According to LDA, the Ni-Zn-Sn compound NiZnSn2 (P-3m1) (biaxially strained by -2% in the (0001) plane) (remark: without LO-TO splitting) has a maximum zone-center phonon frequency (no LO-TO splitting) of 237 cm^-1.